clean TiN(100), reaction Ru(cymene)(chd) → Ru(chd)* + cymene* (Ru(cymene)(chd) = (1,3-cyclohexadiene)(p-cymene)ruthenium) at a full inhibitor layer of acetic acid (bound by AcOH → C2H3O2* + ½ H2; 5.6 per nm²), 1.78 nm² supercell, gas pressure 10 Pa
functional: transition-state theory on r2SCAN+rVV10
remark: not checked against measurements; a surface atom is drawn up, over an unknown barrier; from a constrained structure, not a true saddle; its electronic state is in doubt; the inhibitors move aside, over an unknown barrier; with estimated vibrations
log10 of the forward prefactor in s⁻¹ at 250 °C, with the adsorbed state as the initial state: 12.6
log10 of the forward rate constant from the adsorbed state (s⁻¹) at 250 °C: -46.1